1. Pb5CdTe6 in C2/m: SevenNet-0 (machine-learned potential) E_form -0.41 eV per atom
2. LuTaO₄ (lutetium orthotantalate) in P-4m2: DFT (PBE) lowest Γ-point phonon frequency excluding acoustic modes (imaginary reported as negative) -162.0 cm^-1
3. LiAg₂Al in P4/mmm, +1% biaxial strain in the (001) plane: WC near-Fermi-level density of states (DOS, window half-width ≈ 0.2 eV) 0.256 states/eV per atom, mean Fermi velocity ⟨vF⟩ 12.04 10⁵ m/s
4. SnGeO4 in Cmmm, +2.4% uniaxial strain along [010], other dimensions held: HSE06@PBE calculated direct gap Eg,dir 2.613 eV
5. BiSbSe₃, two-dimensional crystal: DFT (PBE) a-axis length 4.119 angstrom, average distance from each atom to its closest neighbor 2.881 angstrom, thickness between the outermost atoms 6.974 angstrom, shortest Se–X distance (X in the first shell) 2.823 angstrom, longest center-to-vertex distance in the Se coordination polyhedron 3.095 angstrom
6. CoNi₃Ge₂Si₂ in Pm, -2.25% biaxial strain in the (001) plane, other dimensions held: DFT (PBE) near-Fermi-level density of states (DOS, window half-width ≈ 0.2 eV) 0.292 states/eV per atom, ΔE vs. the undeformed cell 16.33 meV per atom, average in-plane stress (tensile positive) -9.478 GPa
7. W4S3Se5 in P3m1, -1% biaxial strain in the (0001) plane: HSE06@PBE calculated direct gap Eg,dir 1.573 eV
8. Sc₂InAlN₄ in C2/m: PET-OMat-S (machine-learned potential) E_form -1.13 eV per atom
9. ScInN2 in R-3m, -1% biaxial strain in the (10-10) plane: DFT (PBE) ΔE vs. the undeformed cell 3.100 meV per atom, average in-plane stress (tensile positive) -3.917 GPa
10. Pb3STe2 in I4/mmm, +1.6% biaxial strain in the (001) plane: HSE03 calculated direct gap Eg,dir 0.739 eV
11. Cu₂GaAlO₄ in C2/m, -0.5% biaxial strain in the (001) plane: PET-OMat-S (machine-learned potential) ΔE vs. the undeformed cell 0.653 meV per atom, average in-plane stress (tensile positive) -1.930 GPa
12. SrZn₂N₂ in P2/m: DFT (PBEsol) mean atomic volume 14.5 Å³/atom
13. α-lithium metaborate, -0.75% uniaxial strain along [001]: DFT (PBEsol) lowest Γ-point phonon frequency excluding acoustic modes (imaginary reported as negative) 101.7 cm^-1, mean clamped-ion dielectric constant 2.667, static refractive index n(0) averaged over directions 1.633
14. Ta₄Mo₂RuCo in R-3m, +2% biaxial strain in the (0001) plane: r2SCAN meta-GGA magnetic moment per atom 0.15 μB/atom
15. Mg₅Zn₂O₇ in I4/mmm, -2.4% uniaxial strain along [001]: DFT (PBE) harmonic mean of the directional hole effective masses 0.901 m_0, ΔE vs. the undeformed cell 3.932 meV per atom, applied uniaxial stress (σ > 0 for tension) -5.417 GPa
16. ordered In₀.₅Ga₀.₅As in P3m1: PET-OMAD-S (machine-learned potential) (remark: without LO-TO splitting) highest optical phonon frequency at Γ 235 cm^-1
17. open-framework Si (Si24) in Cmcm: DFT-LDA calculated band gap 0.39 eV; vs measured: band gap = 1.3 eV (orthorhombic o-Si24 (CAS zeolite type), quasidirect, approximate)
18. Pb₂TiRuO₆ in P4/mmm: DFT (PBE) (remark: doubtful) largest atomic spin magnetic moment 0.528 μB
19. Ga₂SiTe in P3m1, -1% biaxial strain in the (0001) plane: r²SCAN+rVV10 ΔE vs. the undeformed cell 2.497 meV per atom, average in-plane stress (tensile positive) -1.570 GPa
20. B₄P₂AsSb in Pmm2: GFN1-xTB (tight binding) mean atomic volume 13.3 Å³/atom
21. Cs2PbBrI5 in I4mm: PET-OMAD-S (machine-learned potential) C11 12.88 GPa, C12 14.43 GPa, C13 8.25 GPa, C33 13.79 GPa, C44 5.43 GPa
22. MgZnGe2O6 in R3: MACE-MPA-0 (machine-learned potential) lowest Γ-point phonon frequency excluding acoustic modes (imaginary reported as negative) 120.6 cm^-1
23. ordered Zr₀.₅Ti₀.₅N in R-3m, -3.6% biaxial strain in the (0001) plane, other dimensions held: r2SCAN meta-GGA near-Fermi-level density of states (DOS, window half-width ≈ 0.2 eV) 0.348 states/eV per atom
24. HAuO₂ in Pnma, at 10 GPa: DFT (PBE) ΔH relative to Pmn21 -95.57 meV per atom